{"compound": "Sc2VO5", "space_group": "I-4", "system": "Sb substituting for V (4-fold site), 1 in 5", "method": "PBE0", "calculated energy separation between the highest filled and lowest empty states [eV]": 1.054, "net spin magnetization integrated over the cell [Bohr magnetons]": 5, "maximum spin magnetic moment on a single atom [Bohr magnetons]": 1.022}
{"compound": "germanium-III", "system": "cobalt on a lattice site (Co_{Ge}) (site 1 of 2), site fraction 1/48", "method": "GFN1-xTB (tight binding)", "calculated energy separation between the highest filled and lowest empty states [eV]": 0.000}
{"compound": "CsAgC2", "space_group": "P42/mmc, tetragonal", "system": "neutral hydrogen interstitial defect (H_{i}), 32-atom supercell", "method": "DD-r²SCANH", "calculated energy separation between the highest filled and lowest empty states [eV]": 2.556, "net spin magnetization integrated over the cell [Bohr magnetons]": 1, "maximum spin magnetic moment on a single atom [Bohr magnetons]": 0.252}
{"compound": "Ga5Al2As6Sb", "space_group": "R3m, rhombohedral", "system": "neutral gallium vacancy (V_{Ga}) (site 5 of 5), 42-atom supercell", "method": "DFT-HSE06", "calculated energy separation between the highest filled and lowest empty states [eV]": 0.000}
{"compound": "Mg2Hg3Zn2SbTe6", "space_group": "P1, triclinic", "system": "well-separated dopants", "method": "optB88-vdW", "calculated energy separation between the highest filled and lowest empty states [eV]": 0.000}
{"compound": "t-elemental selenium", "system": "silver on a lattice site (Ag_{Se}), with 3.7% silver", "method": "rVV10", "calculated energy separation between the highest filled and lowest empty states [eV]": 0.000}
{"compound": "wurtzite-stannite Cu2HgSiSe4", "system": "lead at the copper position (Pb_{Cu}), site fraction 1/8", "method": "DFT (LDA)", "calculated energy separation between the highest filled and lowest empty states [eV]": 0.000}
{"compound": "ZrVI6", "space_group": "P-31m", "system": "Te substituting for I, 1 in 18", "method": "rVV10", "remark": "not the ground state", "calculated energy separation between the highest filled and lowest empty states [eV]": 0.101}
{"compound": "Ga5Al3Te3Se5", "space_group": "P3m1", "system": "Fe substituting for Ga (site 4 of 5), 1 in 15", "method": "r²SCAN+D3(BJ)", "remark": "doubtful: the moment doesn't fit the electron count, so bands are partly filled on this k-mesh", "calculated energy separation between the highest filled and lowest empty states [eV]": 0.000}
{"compound": "InAlPSb", "space_group": "R3m, rhombohedral", "method": "DFT-HSE06", "calculated energy separation between the highest filled and lowest empty states [eV]": 0.166}
{"compound": "Ba2SrCaTe4", "space_group": "P2/m, monoclinic", "system": "arsenic at the tellurium position (As_{Te}) (next to 3 Ba, 2 Ca and 1 Sr), with 12.5% arsenic", "method": "MN15", "calculated energy separation between the highest filled and lowest empty states [eV]": 2.350, "net spin magnetization integrated over the cell [Bohr magnetons]": 1, "maximum spin magnetic moment on a single atom [Bohr magnetons]": 0.379}
{"compound": "SrBi2S4", "space_group": "Cmcm, orthorhombic", "system": "arsenic at the sulfur position (As_{S}) (next to 4 Bi), with 6.25% arsenic", "method": "vdW-DF2", "calculated energy separation between the highest filled and lowest empty states [eV]": 0.022}